Crystal & Symmetry & Functional & Remark & Magnetic moment per atom [μ_B/atom] \\
\hline
Sr2Mg3S5 & Cmcm & r²SCAN & - & 0.0 \\
Fe1 Sc1 & R$\bar{3}$m, rhombohedral & r²SCAN & - & 0.8 \\
MoSbO4 & I41md & r2SCAN+U & - & 0.0 \\
Mg1 Ni2 Pd9 Te2 & P4/mmm, tetragonal & r²SCAN & the magnetic order is undecided & 0.2 \\
AgAuIn2Te4 & P-42m & r2SCAN+rVV10 & - & 0.0 \\
Hf1 Te8 V6 & P$\bar{3}$m1, trigonal & r2SCAN+rVV10 & - & 0.0 \\
AlPO4 & P-1 & r²SCAN & - & 0.0 \\
Lu2 Ni1 O5 & Pbam, orthorhombic & r2SCAN+U & - & 0.0 \\